According to r2SCAN+rVV10, a surface O atom (bonded to Si, and to Ta of the adsorbate; 0.3 Å below the adsorbate-free surface's top heavy atom) beside the adsorbed product of the step Ta-O-H* + Hf(NMe2)4 → Ta-O-Hf(NMe2)3* + HNMe2 (earlier: TaCl5 binds at O-H and loses Cl as HCl, then H2O replaces the grafted group's Cl with OH, releasing HCl (four times)) on (101)-oriented α-cristobalite SiO2 with a single-silanol surface concentration of 4.9 × 10¹⁴ cm⁻² (adsorbed at an areal density of 0.61/nm²) (remark: the product may have lower forms) has a bond length O-Si of 1.60 Å and a bond length O-Ta (to the adsorbate) of 1.95 Å.